DFT results

1. the aqueous cleavage of the Si-Si bond of Si(SiH3)2(OH)-SiH3 (a cluster model of silicon) by F⁻, 3 further explicit waters, etchant at 1 mol/L, an alternative to the lowest path found, associative path: DLPNO-CCSD(T)/CBS//B3LYP-D4 plus ωB97M-V/SMD solvation (remark: this method missed its lab check; rough, as a constrained structure stands in for a saddle) ΔG‡ at 25 °C (maximum rise in G from the reactants or any prior minimum) 87.0 kJ mol⁻¹
2. the aqueous cleavage of the Ge-Ge bond of GeH2(GeH3)-GeH3 (a cluster model of germanium) by HF2⁻ with NH4⁺, 3 further explicit waters, etchant at 1 mol/L, its parts already together, direct path with no adduct: ωB97M-V/SMD//B3LYP-D4 (remark: this method missed its lab check; no saddle was found, so a constrained structure stands in for it) electronic energy of the first transition state relative to the separated reactants (Ge-F forms, Ge-Ge breaks and H transfer) 108.2 kJ/mol, electronic energy of the second transition state (formation of the Ge–F bond) with respect to the isolated reactants 112.0 kJ mol⁻¹
3. gaseous In(SiH3)3, name: tris(silyl)indium: ωB97M-V without VV10//ωB97X-D3(BJ) permanent electric dipole moment 0.04 D
4. cubic InAs (space group F4̄3m), Na interstitial at the (111) ISF, q = +1: PBEsol on rescaled r2SCAN geometries (VASP) (remark: not checked against measurements; uncertain by about 0.005 eV from the potential step across the fault) minimum segregation energy over sites in the planar fault, for the side of the polar fault on which the defect has the lower energy, negative if bound to the fault -0.275 eV
5. amorphous Si3N4 with 4.3 NH2 and 4.3 NH per nm², reaction N-H* + PH2(tBu) → N-PH(tBu)* + H2 (PH2(tBu) = (tert-butyl)phosphine), 1.16 nm² cell: r2SCAN+rVV10 (remark: one patch of a glass that a learned potential made; the slab has a lower form) atoms-in-molecules (AIM) charge of the reacting N atom at the transition state -1.72 e, atoms-in-molecules (AIM) charge of the reacting P atom at the transition state 1.46 e
6. bare C54-TiSi2(001), surface Ti atom (bonded to 6 Si, and to 2 F of the adsorbate; level with the adsorbate-free surface's top heavy atom) beside intact adsorbed MoF6, coverage 0.64 per nm²: RPBE ΔSCF on r2SCAN+rVV10 geometries (remark: its lab check passed, but had no case like this; the thin slab distorts; the surface is metastable, as it has a lower form; partly dissociated, with a bond stretched by over 18%; at best metastable, as a reacted form is lower; a bond of the surface opens) Ti 2p3/2 chemical shift referenced to the substrate's own Ti 2p3/2 line 0.95 eV
7. aqueous oxidation of the Ge-H bond of GeH(GeH3)2-H (a cluster model of germanium) by H2O2 with HF, 3 extra explicit H2O, preassociated etchant at 1 mol/L, concerted oxidation: ωB97M-V/C-PCM//B3LYP-D4 (remark: this method missed its lab check; the change with temperature is unreliable; B3LYP-D4 and ωB97M-V disagree, so the saddle may be misplaced; probably too high, as this functional overestimates saddles with a long O-O bond; ωB97M-V's barriers for Ge and SiGe are far above those from measured etch rates) decadic logarithm of the Eyring–Polanyi rate per bond in s⁻¹ at 80 °C with the pre-formed etchant complex at 1 mol dm⁻³ -12.7
8. gaseous triaz, name: the neutral radical of the 1,3-diisopropyltriazenido ligand: ωB97M-V//ωB97X-D3(BJ) N 2p character of the excess-electron orbital in the relaxed anion 89 %, C 2p character of the excess-electron orbital in the relaxed anion 6 %, RMS orbital radius of the additional electron in the relaxed negative ion 1.8 angstrom
9. gas-phase reaction WOF4 → WOF3 + F: a collision-limit estimate on r2SCAN-D4//PBE0-D3(BJ) with Lindemann falloff (remark: not checked against measurements) log10(k_max / s⁻¹) at 300 °C in 100 Pa N₂, with k_max an upper bound on the rate constant -31.9
10. the gas-phase dissociation BCl2(Me-amd)⁻ → BCl2 + Me-amd⁻, Me-amd: N,N'-dimethylacetamidinato: ωB97M-V//ωB97X-D3(BJ) (remark: not checked against measurements) ΔE_diss(0 K) 3.82 eV
11. wurtzite GaN (space group P6₃mc), substitutional Sb on the N site, charge +1, spin 1/2, about C1 symmetry, nucleus: N with 4 Ga at 1.91 to 1.98 Å, 3.26 Å from the atom with the most spin: DD-PBE0 on HSE06 geometries a_iso(¹⁴N) 10.2 MHz, axial part b of the ¹⁴N hyperfine interaction (A∥ = a_iso + 2b) 4.61 MHz, C_Q(¹⁴N) 0.54 MHz, Voronoi spin population of the atom 0.088 electrons
12. amorphous SiO₂ with one OH group per six Si atoms (Si₃₆O₇₅H₆ model), one CH4 molecule, at the migration bottleneck of one glass model, centred 0.54 Å from the nearest atom before gas insertion, tightest contact 2.27 Å from guest H to host O: r2SCAN+rVV10 (remark: the glass is a bond-switching model) diffusion jump length λ 2.8 angstrom, largest net host-atom displacement for the hop across the barrier 0.4 angstrom, saddle-point energy of that single hop relative to its higher-energy endpoint (lower-precision settings) 0.03 eV, energy barrier for that single jump from its lower-energy side at coarser settings 0.42 eV
13. SrTiO₃-based perovskite alloy with 1 La on the Sr sublattice and 1 Al on the Ti sublattice per 8 formula units, one SQS supercell relaxed to zero stress, P1 symmetry, a_pc ≤ b_pc ≤ c_pc, monodomain, fixed-strain response at T = 0 K: r2SCAN+rVV10 with PBEsol's Born charges and ε∞ (remark: this method missed its lab check; the cell is polar, so this may be a frozen ferroelectric's response; omits the quantum motion that keeps real SrTiO3 non-polar) avg. static dielectric constant κ 282, static κ along the a axis 224, static permittivity in the b direction 301, static k value in the c direction 322
14. freestanding (1̄11)-oriented monoclinic ZrO₂ (P21/c) thin film with a thickness of 5 cation layers, H₂O uptake: 3 per 44 Å² per face: r2SCAN+rVV10 (remark: not checked against measurements) energy with respect to the bulk monoclinic (P21/c) phase and isolated H₂O at 0 K -20.7 meV per cation
15. intermediate of the gas-phase reaction Al(CH3CH(CH3)O)(CH3)2 + Si(NH2)(OSiH3)3 → Al(CH3)2(NH2) + Si(OSiH3)3(OCH(CH3)2), singlet, with both the old and the new bonds; second reactant: a molecular model of an amino group on oxide; surface modeled: silicon oxynitride: r2SCAN-D4//ωB97X-D3(BJ) (remark: not checked against measurements) enthalpy change from the free reactants at 298 K -109.6 kJ mol⁻¹
16. otherwise clean Si(001)-2×1, with its top layer of Ge, reaction SiHCl* → SiH* + Cl* (decomposition of an adsorbed fragment; the group's Cl moves to a surface Ge atom that is three or more bonds from its site) bridging neighbouring atoms of two dimers in one row (Ge and Ge), 2.36 nm² cell: transition-state theory on RPBE//r2SCAN+rVV10 (remark: r2SCAN+rVV10 missed its lab check on barriers; a state with two lone dangling bonds may have a lower, spin-polarized form) log₁₀ of the first-order rate constant for crossing the barrier from the start of the path, in s⁻¹, at 400 °C 5.6, log₁₀ of the first-order rate constant for crossing the barrier from the start of the path, in s⁻¹, at 600 °C 7.3, log₁₀ of the first-order rate constant for crossing the barrier from the start of the path, in s⁻¹, at 800 °C 8.3, log₁₀ of the first-order rate constant for crossing the barrier from the start of the path, in s⁻¹, at 1000 °C 9.1